Calculated properties

* amorphous InGaZnO$_4$ surface at a coverage of 6.9 OH per nm², surface O atom (bonded to Ga, and to Si of the adsorbate; 0.4 Å above the adsorbate-free surface's top heavy atom) beside the adsorbed product of the step O-H* + SiMe3(NMe2) → O-SiMe3* + HNMe2, surface concentration Γ = 0.86 nm⁻²: r²SCAN+rVV10 (remark: one small patch, and a learned potential made the glass; the surface is metastable, as it has a lower form; the product may have lower forms) bond length O-Ga 1.77 Å, bond length O-Si (to the adsorbate) 1.63 Å